Relaxed structures from a DFT study of the etch step *OH + *OH → *O + H2O(g) (H2O forming from OH and a neighbouring OH; once the site has reacted with 2 HF) on bare bixbyite In2O3(111)

They can include metastable forms, forms that only their symmetry keeps from distorting, and reference structures, such as a clean host or a free molecule. Many lattices were held, and may come from another functional. Learned potentials proposed many of the starting structures, and made any amorphous part.

A slab (2 F, 2 H, 48 In and 72 O atoms), relaxed in r2SCAN+rVV10 with the first 40 atoms held:
124
Lattice="14.3236 0 0 -7.1618 12.4046 0 0 0 22.5" pbc="T T F"
O -0.072 6.263 6
O 1.769 9.211 6
O -1.705 9.331 6
O 3.417 6.011 6.369
O -3.668 6.436 6.37
O 0.243 12.359 6.369
O 10.505 0.03 6.508
O 8.788 2.981 6.468
O 1.933 3.287 6.508
O 5.347 3.3 6.468
O 7.343 6.12 6.468
O 9.039 9.083 6.508
In -0.003 8.268 6.784
In 6.966 1.944 6.857
In 9.152 5.06 6.857
In 5.36 5.396 6.857
In -1.804 5.543 6.966
In 3.259 8.071 6.965
In -1.463 11.191 6.966
In 10.611 2.016 7.104
In 3.6 2.203 7.105
In 1.517 5.307 7.093
In 7.267 8.181 7.105
In -3.327 8.433 7.094
In 1.802 11.065 7.093
In 0.326 2.225 7.333
In -5.4 11.005 7.333
In 5.066 11.575 7.333
O 1.904 0.682 7.372
O 12.775 1.308 7.37
O 6.798 10.41 7.373
O 5.116 0.781 7.595
O 11.085 4.04 7.595
O 5.277 7.579 7.595
O -0.346 4.232 7.854
O 3.665 9.989 7.854
O -3.326 10.585 7.854
O 1.596 7.308 8.069
O -1.633 7.364 8.07
O 0.03 10.133 8.069
O 7.238 2.214 8.934
O 8.806 5.186 8.946
O 5.465 5.053 8.956
O 10.529 1.825 9.224
O 3.488 2.364 9.232
O 7.477 8.218 9.249
O 1.922 4.86 9.347
O 1.989 11.643 9.337
O -3.923 8.312 9.393
O 0.285 1.958 9.503
O -5.6 11.156 9.503
O 5.293 11.678 9.486
In 5.396 1.275 9.768
In 10.54 4.002 9.758
In 5.562 7.111 9.781
In 6.857 10.226 9.827
In 2.052 0.859 9.87
In 12.546 1.347 9.889
In 0.005 4.122 10.001
In 7.173 4.15 9.979
In -3.583 10.341 9.986
In 3.573 10.359 9.988
In 8.699 1.163 10.115
In 1.75 6.909 10.139
In -2.04 7.437 10.128
In 0.304 10.46 10.134
In 3.808 4.275 10.153
In 8.963 6.974 10.186
O -0.326 6.26 10.503
O 1.917 9.017 10.488
O -1.606 9.536 10.506
O -1.943 3.374 10.633
O 5.203 9.041 10.596
O -3.237 12.38 10.583
O 10.855 5.891 10.726
O 6.84 0.039 10.752
O 3.788 6.442 10.776
O 5.59 3.075 10.976
O 8.886 3.312 10.977
O 7.089 6.093 11.004
O 1.703 0.909 11.968
O 12.596 0.882 11.973
O 7.101 10.589 11.96
O 9.099 0.818 12.122
O 0.31 3.999 12.13
O 3.312 4.058 12.171
O -3.897 10.206 12.186
O 3.594 10.663 12.166
O 9.195 7.49 12.338
O 1.498 6.981 12.511
O 0.374 10.209 12.514
O -1.931 7.596 12.626
In -1.747 9.674 12.646
In -0.327 6.011 12.665
In 2.112 9.079 12.652
In 5.32 9.451 12.794
In -3.662 12.368 12.788
In -1.571 2.951 12.909
In 10.712 6.069 12.86
In 8.609 9.429 12.924
In 7.302 0 12.984
In -0.009 0.11 13.002
In 3.496 6.048 13.005
In 10.827 0.176 13.134
In 8.955 2.895 13.07
In 5.211 3.159 13.08
In 7.291 6.275 13.112
In 1.833 2.904 13.217
O 7.026 2.107 13.506
O -1.96 4.978 13.486
O 8.959 4.997 13.516
O 5.489 5.242 13.511
O 3.796 8.132 13.464
O -1.794 11.598 13.458
O 6.927 8.317 13.622
O 3.682 1.843 13.728
O 10.869 2.254 13.693
O 0.046 1.973 13.994
O -5.529 11.339 14.095
O 5.41 11.435 14.1
F 1.913 11.92 14.337
F 2.205 4.824 14.356
H -5.512 11.408 15.057
H 5.433 11.37 15.063

A slab (2 F, 2 H, 48 In and 72 O atoms), relaxed in r2SCAN+rVV10 with the first 40 atoms held:
124
Lattice="14.3236 0 0 -7.1618 12.4046 0 0 0 22.5" pbc="T T F"
O -0.072 6.263 6
O 1.769 9.211 6
O -1.705 9.331 6
O 3.417 6.011 6.369
O -3.668 6.436 6.37
O 0.243 12.359 6.369
O 10.505 0.03 6.508
O 8.788 2.981 6.468
O 1.933 3.287 6.508
O 5.347 3.3 6.468
O 7.343 6.12 6.468
O 9.039 9.083 6.508
In -0.003 8.268 6.784
In 6.966 1.944 6.857
In 9.152 5.06 6.857
In 5.36 5.396 6.857
In -1.804 5.543 6.966
In 3.259 8.071 6.965
In -1.463 11.191 6.966
In 10.611 2.016 7.104
In 3.6 2.203 7.105
In 1.517 5.307 7.093
In 7.267 8.181 7.105
In -3.327 8.433 7.094
In 1.802 11.065 7.093
In 0.326 2.225 7.333
In -5.4 11.005 7.333
In 5.066 11.575 7.333
O 1.904 0.682 7.372
O 12.775 1.308 7.37
O 6.798 10.41 7.373
O 5.116 0.781 7.595
O 11.085 4.04 7.595
O 5.277 7.579 7.595
O -0.346 4.232 7.854
O 3.665 9.989 7.854
O -3.326 10.585 7.854
O 1.596 7.308 8.069
O -1.633 7.364 8.07
O 0.03 10.133 8.069
O 7.208 2.229 8.943
O 8.8 5.189 8.946
O 5.453 5.051 8.961
O 10.504 1.821 9.216
O 3.475 2.375 9.243
O 7.493 8.22 9.246
O 1.98 11.649 9.337
O 1.925 4.866 9.361
O -3.898 8.307 9.399
O 0.274 1.942 9.487
O -5.595 11.15 9.501
O 5.292 11.676 9.482
In 5.377 1.288 9.772
In 10.518 4.002 9.757
In 5.591 7.118 9.761
In 6.86 10.229 9.819
In 2.04 0.855 9.868
In 12.532 1.346 9.88
In -0.027 4.124 9.972
In 7.154 4.162 9.984
In -3.571 10.336 9.987
In 3.572 10.365 9.982
In 8.682 1.169 10.115
In 1.729 6.92 10.142
In 0.297 10.47 10.135
In 3.783 4.279 10.198
In 8.987 6.976 10.188
In -2.001 7.419 10.156
O 1.917 9.029 10.481
O -1.597 9.53 10.517
O 12.343 3.361 10.609
O -0.303 6.237 10.571
O 5.211 9.044 10.595
O -3.244 12.383 10.58
O 10.865 5.89 10.723
O 3.811 6.461 10.737
O 6.825 0.054 10.752
O 5.533 3.106 11
O 8.858 3.314 10.977
O 7.102 6.103 11.007
O 1.7 0.903 11.968
O 12.58 0.865 11.962
O 0.286 3.861 12.022
O 7.118 10.593 11.952
O 9.08 0.83 12.126
O -3.886 10.21 12.184
O 3.595 10.679 12.15
O 3.276 4.177 12.309
O 9.228 7.491 12.345
O 1.58 7.006 12.48
O 0.372 10.231 12.511
In 2.113 9.117 12.646
O -1.878 7.579 12.659
In -1.742 9.656 12.662
In -0.143 5.861 12.792
In 5.348 9.487 12.785
In -3.664 12.373 12.786
In -1.587 2.923 12.893
In 10.793 6.083 12.86
In 3.622 6.189 12.896
In 8.63 9.432 12.925
In 7.286 0.014 12.984
In -0.017 0.1 12.995
In 10.812 0.179 13.131
In 8.955 2.909 13.07
In 5.203 3.193 13.11
In 7.361 6.293 13.11
In 1.769 2.892 13.214
O 7.014 2.132 13.509
O -1.906 4.945 13.476
O 9.015 5.007 13.513
O 5.529 5.288 13.511
O 3.821 8.204 13.488
O -1.801 11.601 13.459
O 6.946 8.328 13.616
O 3.654 1.876 13.71
O 10.858 2.245 13.696
O 0.011 1.934 14.007
O -5.52 11.339 14.094
O 5.405 11.425 14.095
F 1.332 4.846 14.24
F 1.907 11.912 14.333
H 5.435 11.348 15.056
H -5.507 11.407 15.056

A slab (2 F, 2 H, 48 In and 72 O atoms), relaxed in r2SCAN+rVV10 with the first 40 atoms held:
124
Lattice="14.3236 0 0 -7.1618 12.4046 0 0 0 22.5" pbc="T T F"
O -0.072 6.263 6
O 1.769 9.211 6
O -1.705 9.331 6
O 3.417 6.011 6.369
O -3.668 6.436 6.37
O 0.243 12.359 6.369
O 10.505 0.03 6.508
O 8.788 2.981 6.468
O 1.933 3.287 6.508
O 5.347 3.3 6.468
O 7.343 6.12 6.468
O 9.039 9.083 6.508
In -0.003 8.268 6.784
In 6.966 1.944 6.857
In 9.152 5.06 6.857
In 5.36 5.396 6.857
In -1.804 5.543 6.966
In 3.259 8.071 6.965
In -1.463 11.191 6.966
In 10.611 2.016 7.104
In 3.6 2.203 7.105
In 1.517 5.307 7.093
In 7.267 8.181 7.105
In -3.327 8.433 7.094
In 1.802 11.065 7.093
In 0.326 2.225 7.333
In -5.4 11.005 7.333
In 5.066 11.575 7.333
O 1.904 0.682 7.372
O 12.775 1.308 7.37
O 6.798 10.41 7.373
O 5.116 0.781 7.595
O 11.085 4.04 7.595
O 5.277 7.579 7.595
O -0.346 4.232 7.854
O 3.665 9.989 7.854
O -3.326 10.585 7.854
O 1.596 7.308 8.069
O -1.633 7.364 8.07
O 0.03 10.133 8.069
O 7.235 2.209 8.937
O 5.479 5.052 8.95
O 8.808 5.196 8.949
O 10.536 1.824 9.231
O 3.486 2.368 9.232
O 7.478 8.211 9.242
O 1.988 11.642 9.338
O 1.921 4.856 9.356
O -3.92 8.31 9.385
O 0.279 1.966 9.496
O -5.607 11.173 9.505
O 5.286 11.682 9.493
In 10.527 4.013 9.747
In 5.376 1.26 9.788
In 5.572 7.108 9.774
In 6.853 10.213 9.809
In 2.047 0.871 9.896
In 12.556 1.336 9.892
In 0.011 4.115 9.997
In 7.181 4.149 9.979
In -3.584 10.35 9.995
In 3.566 10.353 9.984
In 8.697 1.162 10.116
In 3.827 4.283 10.125
In 1.751 6.909 10.139
In -2.038 7.439 10.128
In 0.302 10.461 10.132
In 8.965 6.993 10.206
O -0.327 6.233 10.512
O 1.909 9.014 10.494
O -1.588 9.528 10.491
O 12.37 3.376 10.617
O 5.177 9.029 10.563
O -3.281 12.397 10.642
O 10.854 5.894 10.738
O 6.838 0.038 10.755
O 3.791 6.45 10.76
O 5.599 3.073 10.972
O 8.893 3.307 10.976
O 7.095 6.092 11.007
O 7.062 10.525 11.909
O 12.688 0.919 12.025
O 1.623 1.058 11.981
O 9.105 0.816 12.127
O 3.345 4.103 12.139
O -3.848 10.129 12.144
O 0.27 3.933 12.167
O 3.603 10.664 12.162
O 9.178 7.516 12.369
O 1.503 6.964 12.509
O 0.376 10.215 12.523
O -1.91 7.59 12.623
In -1.754 9.685 12.636
In -0.328 6.011 12.671
In 2.106 9.082 12.654
In -1.655 2.989 12.816
In 5.328 9.427 12.765
In 10.706 6.11 12.869
In -3.776 12.296 12.914
In 3.525 6.066 12.988
In 8.624 9.491 13.011
In -7.11 12.401 13.004
In 0.125 12.403 12.99
In 10.835 0.163 13.142
In 1.909 2.936 13.134
In 8.952 2.898 13.068
In 5.232 3.156 13.073
In 7.304 6.296 13.119
O 7.036 2.106 13.515
O -1.97 4.981 13.49
O 8.969 4.995 13.511
O 5.501 5.243 13.51
O 3.789 8.137 13.461
O -1.808 11.609 13.457
O 6.914 8.318 13.638
O 3.683 1.859 13.706
O 10.875 2.247 13.693
O -5.5 11.39 13.957
O 0.038 2.002 14.121
O 5.419 11.447 14.101
F 2.184 4.788 14.335
F 1.929 11.928 14.344
H -0.043 2.013 15.082
H 5.47 11.319 15.056

A slab (2 F, 2 H, 48 In and 72 O atoms), relaxed in r2SCAN+rVV10 with the first 40 atoms held:
124
Lattice="14.3236 0 0 -7.1618 12.4046 0 0 0 22.5" pbc="T T F"
O -0.072 6.263 6
O 1.769 9.211 6
O -1.705 9.331 6
O 3.417 6.011 6.369
O -3.668 6.436 6.37
O 0.243 12.359 6.369
O 10.505 0.03 6.508
O 8.788 2.981 6.468
O 1.933 3.287 6.508
O 5.347 3.3 6.468
O 7.343 6.12 6.468
O 9.039 9.083 6.508
In -0.003 8.268 6.784
In 6.966 1.944 6.857
In 9.152 5.06 6.857
In 5.36 5.396 6.857
In -1.804 5.543 6.966
In 3.259 8.071 6.965
In -1.463 11.191 6.966
In 10.611 2.016 7.104
In 3.6 2.203 7.105
In 1.517 5.307 7.093
In 7.267 8.181 7.105
In -3.327 8.433 7.094
In 1.802 11.065 7.093
In 0.326 2.225 7.333
In -5.4 11.005 7.333
In 5.066 11.575 7.333
O 1.904 0.682 7.372
O 12.775 1.308 7.37
O 6.798 10.41 7.373
O 5.116 0.781 7.595
O 11.085 4.04 7.595
O 5.277 7.579 7.595
O -0.346 4.232 7.854
O 3.665 9.989 7.854
O -3.326 10.585 7.854
O 1.596 7.308 8.069
O -1.633 7.364 8.07
O 0.03 10.133 8.069
O 7.226 2.215 8.934
O 5.46 5.038 8.95
O 8.803 5.195 8.949
O 10.53 1.825 9.228
O 3.496 2.375 9.219
O 7.47 8.214 9.249
O 1.924 4.862 9.351
O -3.921 8.307 9.38
O 1.998 11.644 9.352
O 0.275 1.955 9.492
O -5.613 11.163 9.511
O 5.283 11.672 9.49
In 2.071 0.872 9.843
In 5.379 1.263 9.784
In 10.536 4.01 9.759
In 5.562 7.078 9.753
In 6.853 10.217 9.809
In 12.547 1.339 9.897
In 0.014 4.115 10.004
In 7.168 4.15 9.979
In -3.573 10.343 9.991
In 3.573 10.377 9.997
In 8.687 1.172 10.105
In 1.754 6.916 10.146
In -2.039 7.436 10.129
In 0.309 10.46 10.136
In 3.805 4.269 10.162
In 8.964 6.991 10.207
O -0.323 6.249 10.5
O 1.949 9.037 10.524
O 5.158 9.011 10.523
O -1.574 9.523 10.489
O 12.379 3.363 10.636
O -3.259 12.38 10.605
O 6.838 0.035 10.743
O 10.849 5.894 10.738
O 3.791 6.437 10.78
O 5.585 3.074 10.981
O 8.879 3.311 10.968
O 7.084 6.095 11.006
O 1.714 1.07 11.906
O 12.622 0.834 11.997
O 6.989 10.529 11.954
O 9.075 0.81 12.109
O 0.296 3.99 12.149
O -3.845 10.128 12.13
O 3.293 4.054 12.173
O 3.711 10.658 12.307
O 9.172 7.519 12.365
O 1.491 6.983 12.507
O 0.39 10.223 12.531
O -1.918 7.597 12.614
In -1.752 9.683 12.633
In -0.337 6.018 12.667
In 2.11 9.082 12.689
In 5.33 9.245 12.66
In 0.13 0.087 12.886
In -1.586 2.973 12.874
In 10.705 6.106 12.873
In -3.762 12.306 12.892
In 7.273 0.009 12.984
In 3.478 6.016 13.009
In 8.622 9.496 13
In 10.803 0.236 13.122
In 8.922 2.92 13.059
In 5.182 3.137 13.086
In 7.291 6.264 13.122
In 1.817 2.899 13.234
O -1.806 11.606 13.45
O 7.015 2.111 13.506
O -1.973 4.991 13.486
O 8.957 5.006 13.518
O 5.481 5.226 13.504
O 3.777 8.087 13.475
O 10.847 2.306 13.636
O 6.914 8.292 13.635
O 3.653 1.842 13.75
O -5.51 11.395 13.903
O -0.052 1.925 14.016
F 1.945 11.961 14.349
F 2.163 4.815 14.36
O 12.592 0.026 14.726
H 13.14 0.884 14.774
H 5.357 12.076 15.621

A slab (2 F, 48 In and 71 O atoms), relaxed in r2SCAN+rVV10 with the first 40 atoms held:
121
Lattice="14.3236 0 0 -7.1618 12.4046 0 0 0 22.5" pbc="T T F"
O -0.072 6.263 6
O 1.769 9.211 6
O -1.705 9.331 6
O 3.417 6.011 6.369
O -3.668 6.436 6.37
O 0.243 12.359 6.369
O 10.505 0.03 6.508
O 8.788 2.981 6.468
O 1.933 3.287 6.508
O 5.347 3.3 6.468
O 7.343 6.12 6.468
O 9.039 9.083 6.508
In -0.003 8.268 6.784
In 6.966 1.944 6.857
In 9.152 5.06 6.857
In 5.36 5.396 6.857
In -1.804 5.543 6.966
In 3.259 8.071 6.965
In -1.463 11.191 6.966
In 10.611 2.016 7.104
In 3.6 2.203 7.105
In 1.517 5.307 7.093
In 7.267 8.181 7.105
In -3.327 8.433 7.094
In 1.802 11.065 7.093
In 0.326 2.225 7.333
In -5.4 11.005 7.333
In 5.066 11.575 7.333
O 1.904 0.682 7.372
O 12.775 1.308 7.37
O 6.798 10.41 7.373
O 5.116 0.781 7.595
O 11.085 4.04 7.595
O 5.277 7.579 7.595
O -0.346 4.232 7.854
O 3.665 9.989 7.854
O -3.326 10.585 7.854
O 1.596 7.308 8.069
O -1.633 7.364 8.07
O 0.03 10.133 8.069
O 8.799 5.192 8.948
O 7.21 2.212 8.959
O 5.456 5.054 8.961
O 10.531 1.831 9.234
O 3.472 2.375 9.25
O 7.488 8.206 9.234
O 1.978 11.641 9.335
O 1.92 4.855 9.402
O -3.921 8.302 9.372
O 0.291 1.984 9.492
O -5.604 11.147 9.48
O 5.286 11.687 9.487
In 10.512 4.012 9.745
In 2.035 0.827 9.845
In 5.368 1.262 9.8
In 5.597 7.131 9.761
In 6.843 10.206 9.816
In 12.56 1.343 9.897
In -0.007 4.126 9.99
In 7.161 4.152 9.984
In -3.587 10.338 9.989
In 3.565 10.346 9.99
In 8.706 1.156 10.149
In 1.74 6.916 10.131
In -2.044 7.444 10.125
In 0.301 10.466 10.136
In 3.809 4.28 10.188
In 8.968 6.99 10.204
O -0.313 6.249 10.522
O 1.885 8.986 10.499
O -1.589 9.527 10.48
O -1.95 3.414 10.597
O 5.173 9.03 10.586
O -3.284 12.387 10.625
O 10.858 5.894 10.732
O 3.803 6.454 10.725
O 6.842 0.053 10.771
O 5.518 3.114 11.004
O 8.87 3.308 10.981
O 7.091 6.09 11.009
O 1.571 0.922 11.928
O 7.132 10.502 11.872
O 12.724 1.001 11.994
O -3.836 10.101 12.132
O 3.507 10.675 12.113
O 9.136 0.824 12.166
O 0.285 3.943 12.193
O 3.257 4.239 12.339
O 9.199 7.507 12.361
O 0.355 10.207 12.507
O 1.551 6.935 12.616
O -1.907 7.592 12.615
In -1.752 9.688 12.631
In -0.329 6.05 12.664
In 2.102 9.113 12.662
In -1.676 2.995 12.8
In 1.872 2.753 12.903
In 10.716 6.098 12.867
In 3.727 6.251 12.862
In 5.342 9.596 12.872
In -3.789 12.234 12.901
In 8.628 9.48 13.019
In 0.141 12.4 13.008
In 8.968 2.885 13.079
In 5.234 3.171 13.115
In 7.354 6.326 13.118
In 7.119 12.321 13.089
In 10.885 0.129 13.222
O 7.025 2.122 13.514
O -1.944 4.988 13.479
O 8.985 4.991 13.511
O 5.54 5.266 13.509
O 3.818 8.224 13.482
O -1.809 11.614 13.453
O 3.651 1.85 13.612
O 6.916 8.318 13.622
O 10.884 2.262 13.706
O -5.479 11.376 13.957
O 5.397 11.452 13.985
F 0.104 1.999 14.061
F 1.856 11.902 14.347

A slab (2 F, 48 In and 71 O atoms), relaxed in r2SCAN+rVV10 with the first 40 atoms held:
121
Lattice="14.3236 0 0 -7.1618 12.4046 0 0 0 22.5" pbc="T T F"
O -0.072 6.263 6
O 1.769 9.211 6
O -1.705 9.331 6
O 3.417 6.01 6.369
O -3.668 6.436 6.37
O 0.243 12.359 6.369
O 10.505 0.03 6.508
O 8.788 2.981 6.468
O 1.933 3.287 6.508
O 5.347 3.3 6.468
O 7.343 6.12 6.468
O 9.039 9.083 6.508
In -0.003 8.268 6.784
In 6.966 1.944 6.857
In 9.152 5.06 6.857
In 5.36 5.396 6.857
In -1.804 5.543 6.966
In 3.259 8.071 6.965
In -1.462 11.191 6.966
In 10.611 2.016 7.104
In 3.6 2.203 7.105
In 1.517 5.307 7.093
In 7.268 8.181 7.105
In -3.327 8.433 7.094
In 1.802 11.065 7.093
In 0.326 2.225 7.333
In -5.4 11.005 7.333
In 5.066 11.575 7.333
O 1.904 0.682 7.372
O 12.776 1.308 7.37
O 6.798 10.41 7.373
O 5.116 0.781 7.595
O 11.084 4.04 7.595
O 5.277 7.579 7.595
O -0.346 4.232 7.854
O 3.665 9.989 7.854
O -3.326 10.585 7.854
O 1.596 7.308 8.069
O -1.633 7.364 8.07
O 0.03 10.132 8.069
O 7.247 2.191 8.945
O 5.472 5.044 8.955
O 8.813 5.157 8.967
O 10.53 1.807 9.241
O 3.488 2.378 9.223
O 1.928 4.866 9.336
O 7.473 8.21 9.254
O -3.92 8.301 9.385
O 1.99 11.643 9.383
O 0.305 1.977 9.478
O -5.606 11.16 9.5
O 5.277 11.677 9.486
In 5.36 1.285 9.757
In 12.589 1.359 9.835
In 10.541 3.991 9.768
In 5.572 7.098 9.778
In 6.856 10.226 9.846
In 2.062 0.861 9.882
In 0.016 4.13 9.996
In 7.179 4.128 9.985
In -3.582 10.344 9.992
In 3.574 10.338 9.981
In 3.809 4.282 10.15
In 1.747 6.906 10.138
In -2.048 7.433 10.128
In 0.303 10.446 10.125
In 8.709 1.149 10.179
In 8.962 6.984 10.215
O -0.329 6.265 10.494
O 1.901 9.024 10.503
O -1.57 9.525 10.509
O -1.935 3.374 10.616
O 5.173 9.026 10.576
O -3.242 12.379 10.605
O 6.83 0.046 10.717
O 10.84 5.884 10.741
O 3.786 6.451 10.769
O 5.595 3.067 10.984
O 8.89 3.215 11.007
O 7.099 6.07 11.007
O 12.744 0.905 11.919
O 1.688 1.015 11.936
O 7.035 10.562 11.954
O 0.325 4.032 12.12
O -3.86 10.108 12.12
O 3.305 4.083 12.161
O 3.59 10.67 12.193
O 9.026 0.673 12.323
O 9.174 7.495 12.386
O 1.488 6.988 12.501
O -1.923 7.581 12.623
In -1.781 9.659 12.648
O 0.368 10.265 12.616
In -0.338 6.02 12.662
In 2.079 9.07 12.652
In 5.329 9.42 12.773
In 7.039 0.077 12.855
In 11.012 0.233 12.901
In -1.508 2.973 12.892
In 10.701 6.079 12.876
In -3.823 12.3 12.901
In 3.495 6.063 13.005
In 8.611 9.491 13.013
In 0.103 0.084 13.09
In 8.943 2.879 13.112
In 5.164 3.184 13.083
In 7.296 6.287 13.121
In 1.841 2.911 13.218
O 6.99 2.122 13.514
O -1.971 4.974 13.481
O 8.952 4.967 13.513
O 5.485 5.256 13.505
O 3.774 8.151 13.457
O -1.889 11.581 13.476
O 10.898 2.226 13.6
O 6.905 8.306 13.624
O 3.679 1.848 13.72
O 0.048 2.004 14.001
O -5.482 11.36 13.967
F 5.383 11.501 14.042
F 2.214 4.851 14.348

A slab (2 F, 48 In and 71 O atoms), relaxed in r2SCAN+rVV10 with the first 40 atoms held:
121
Lattice="14.3236 0 0 -7.1618 12.4046 0 0 0 22.5" pbc="T T F"
O -0.072 6.263 6
O 1.769 9.211 6
O -1.705 9.331 6
O 3.417 6.011 6.369
O -3.668 6.436 6.37
O 0.243 12.359 6.369
O 10.505 0.03 6.508
O 8.788 2.981 6.468
O 1.933 3.287 6.508
O 5.347 3.3 6.468
O 7.343 6.12 6.468
O 9.039 9.083 6.508
In -0.003 8.268 6.784
In 6.966 1.944 6.857
In 9.152 5.06 6.857
In 5.36 5.396 6.857
In -1.804 5.543 6.966
In 3.259 8.071 6.965
In -1.463 11.191 6.966
In 10.611 2.016 7.104
In 3.6 2.203 7.105
In 1.517 5.307 7.093
In 7.267 8.181 7.105
In -3.327 8.433 7.094
In 1.802 11.065 7.093
In 0.326 2.225 7.333
In -5.4 11.005 7.333
In 5.066 11.575 7.333
O 1.904 0.682 7.372
O 12.775 1.308 7.37
O 6.798 10.41 7.373
O 5.116 0.781 7.595
O 11.085 4.04 7.595
O 5.277 7.579 7.595
O -0.346 4.232 7.854
O 3.665 9.989 7.854
O -3.326 10.585 7.854
O 1.596 7.308 8.069
O -1.633 7.364 8.07
O 0.03 10.133 8.069
O 7.2 2.225 8.952
O 5.445 5.05 8.963
O 8.803 5.191 8.95
O 10.525 1.826 9.232
O 3.478 2.381 9.24
O 7.483 8.215 9.243
O 1.984 11.64 9.345
O 1.924 4.86 9.388
O -3.92 8.302 9.371
O 0.277 1.965 9.492
O -5.605 11.14 9.488
O 5.282 11.678 9.484
In 2.051 0.834 9.823
In 5.364 1.27 9.793
In 10.531 4.002 9.762
In 5.594 7.113 9.75
In 6.851 10.222 9.826
In 12.55 1.333 9.923
In -0.011 4.118 9.998
In 7.156 4.159 9.984
In -3.576 10.336 9.984
In 3.569 10.356 9.988
In 8.686 1.169 10.116
In 1.74 6.917 10.131
In -2.044 7.443 10.123
In 0.302 10.464 10.136
In 3.787 4.27 10.214
In 8.971 6.987 10.204
O -0.311 6.272 10.502
O 1.915 9.001 10.513
O -1.58 9.522 10.483
O 12.376 3.369 10.647
O 5.176 9.022 10.57
O -3.261 12.372 10.592
O 10.861 5.892 10.731
O 3.802 6.45 10.739
O 6.833 0.05 10.751
O 5.514 3.118 11.008
O 8.865 3.316 10.977
O 7.089 6.096 11.007
O 1.655 0.93 11.879
O 7.06 10.561 11.927
O 12.626 0.863 12.013
O 9.08 0.83 12.126
O 0.327 4.018 12.131
O -3.84 10.105 12.123
O 3.59 10.673 12.166
O 3.238 4.207 12.376
O 9.196 7.509 12.366
O 0.368 10.218 12.505
In -0.332 6.034 12.646
O 1.545 6.955 12.617
O -1.908 7.589 12.614
In -1.752 9.679 12.63
In 2.101 9.11 12.677
In 5.351 9.487 12.766
In -1.571 2.935 12.924
In 10.725 6.084 12.868
In 3.693 6.22 12.873
In -3.777 12.25 12.878
In 7.275 0.009 12.989
In 1.803 2.736 13.022
In 8.625 9.496 13.01
In 0.044 0.041 13.081
In 10.822 0.182 13.122
In 8.954 2.9 13.073
In 5.207 3.165 13.122
In 7.352 6.314 13.115
O -1.808 11.601 13.449
O 7.019 2.126 13.513
O -1.947 4.973 13.479
O 8.982 4.994 13.518
O 5.535 5.269 13.507
O 3.82 8.21 13.482
O 3.663 1.832 13.634
O 6.915 8.321 13.609
O 10.864 2.247 13.692
O -5.48 11.371 13.948
O 0.055 1.98 13.976
F 5.395 11.413 14.064
F 1.91 11.901 14.309

A slab (2 F, 48 In and 71 O atoms), relaxed in r2SCAN+rVV10 with the first 40 atoms held:
121
Lattice="14.3236 0 0 -7.1618 12.4046 0 0 0 22.5" pbc="T T F"
O -0.072 6.263 6
O 1.769 9.211 6
O -1.705 9.331 6
O 3.417 6.011 6.369
O -3.668 6.436 6.37
O 0.243 12.359 6.369
O 10.505 0.03 6.508
O 8.788 2.981 6.468
O 1.933 3.287 6.508
O 5.347 3.3 6.468
O 7.343 6.12 6.468
O 9.039 9.083 6.508
In -0.003 8.268 6.784
In 6.966 1.944 6.857
In 9.152 5.06 6.857
In 5.36 5.396 6.857
In -1.804 5.543 6.966
In 3.259 8.071 6.965
In -1.463 11.191 6.966
In 10.611 2.016 7.104
In 3.6 2.203 7.105
In 1.517 5.307 7.093
In 7.267 8.181 7.105
In -3.327 8.433 7.094
In 1.802 11.065 7.093
In 0.326 2.225 7.333
In -5.4 11.005 7.333
In 5.066 11.575 7.333
O 1.904 0.682 7.372
O 12.775 1.308 7.37
O 6.798 10.41 7.373
O 5.116 0.781 7.595
O 11.085 4.04 7.595
O 5.277 7.579 7.595
O -0.346 4.232 7.854
O 3.665 9.989 7.854
O -3.326 10.585 7.854
O 1.596 7.308 8.069
O -1.633 7.364 8.07
O 0.03 10.133 8.069
O 7.222 2.196 8.961
O 5.471 5.05 8.959
O 8.802 5.164 8.962
O 10.505 1.806 9.233
O 3.466 2.383 9.243
O 7.5 8.202 9.237
O 1.929 4.867 9.36
O -3.891 8.301 9.396
O 1.976 11.646 9.373
O 0.296 1.972 9.469
O -5.595 11.171 9.49
O 5.282 11.68 9.481
In 10.497 3.999 9.747
In 5.342 1.292 9.768
In 12.57 1.354 9.812
In 5.608 7.127 9.77
In 6.86 10.212 9.818
In 2.027 0.861 9.918
In -0.009 4.136 9.96
In 7.162 4.135 9.988
In -3.579 10.345 10.001
In 3.574 10.331 9.979
In 1.726 6.912 10.14
In 0.297 10.455 10.125
In 8.708 1.14 10.203
In 3.804 4.295 10.172
In 8.988 6.989 10.217
In -2.005 7.418 10.158
O 12.346 3.393 10.538
O 1.871 9.015 10.482
O -1.568 9.527 10.518
O 3.883 0.001 10.646
O -0.303 6.226 10.578
O 5.188 9.039 10.592
O 6.817 0.06 10.731
O 10.855 5.882 10.737
O 3.811 6.476 10.71
O 5.536 3.101 11.002
O 8.865 3.215 11.006
O 7.116 6.077 11.01
O 12.755 0.987 11.907
O 7.153 10.512 11.873
O 1.596 1.027 12.01
O 0.251 3.837 12.039
O -3.834 10.112 12.135
O 3.507 10.69 12.108
O 3.291 4.243 12.271
O 9.044 0.692 12.37
O 9.224 7.497 12.384
O 1.586 6.987 12.493
In 2.09 9.109 12.628
O 0.36 10.276 12.623
In -1.649 3.002 12.732
O -1.845 7.563 12.663
In -1.765 9.651 12.669
In -0.158 5.885 12.801
In 7.052 0.084 12.87
In 10.778 6.108 12.874
In 3.679 6.249 12.872
In 5.362 9.583 12.869
In -3.839 12.303 12.921
In 11.058 0.187 13.006
In 8.647 9.478 13.021
In 1.832 2.937 13.124
In 8.946 2.888 13.114
In 5.176 3.23 13.107
In 7.37 6.324 13.121
In 7.171 12.347 13.077
O 6.975 2.151 13.516
O -1.919 4.953 13.474
O 9.008 4.982 13.505
O 5.535 5.304 13.509
O 3.813 8.246 13.474
O -1.891 11.606 13.479
O 10.894 2.245 13.606
O 6.934 8.321 13.621
O 3.633 1.909 13.688
O 5.421 11.472 13.947
O -5.474 11.37 13.975
F -0.021 1.984 14.053
F 1.282 4.748 14.243
